| formula | space group | method | effective density of valence states at 300 K [per cm³] | distance to the next valence band of its spin [eV] | distance to the valence top of the other spin [eV] |
|---|---|---|---|---|---|
| Na2CdUSe4 | P2/m | r²SCAN+rVV10 | 1.8e+20 | 0.42 | 1.03 |
| VMo2Se2S4 | P3m1 | r²SCAN+rVV10 | 1.6e+19 | 0.14 | 0.05 |
| Li3MgNi3O8 | P1 | r²SCAN+U | 1.3e+20 | 0.41 | 0.46 |
| Cs3Cr2SnCl9 | C2 | r²SCAN+U+rVV10 | 1.2e+19 | 0.50 | 1.37 |
| MgNpCl6 | R-3 | r²SCAN+rVV10 | 1.5e+21 | 0.00 | 0.90 |
| La2NiMnO6 | C2/m | r²SCAN+U | 3e+19 | 0.00 | 0.63 |
| Ca2AmSbO6 | Pc | r2SCAN | 1.2e+21 | 0.00 | 1.79 |
| HgMnBr4 | R-3m | r²SCAN+U+rVV10 | 1.4e+20 | 0.00 | 0.13 |
| Cu3(P2O7)2 | P-1 | r2SCAN | 5e+20 | 0.05 | 0.03 |
| NbVO4 | P21/c | r²SCAN+U | 1.3e+21 | 0.00 | 2.06 |
| Y2NiCoO6 | R-3 | r²SCAN+U | 5.3e+19 | 0.16 | 0.74 |
| Ho2CuB8O16 | Pbam | r2SCAN | 3.1e+20 | 0.00 | 0.30 |
| Li2CaNpBr8 | P-1 | r²SCAN+rVV10 | 4.1e+20 | 0.03 | 0.28 |
| Li2CdIrF8 | Cmmm | r2SCAN | 3.4e+20 | 0.43 | 0.30 |
| NiMnSe2 | P-3m1 | r2SCAN | 1.4e+19 | 0.00 | 0.24 |
| Cs2NpPu2Se6 | C2/m | r²SCAN+rVV10 | 1.3e+21 | 0.00 | 1.20 |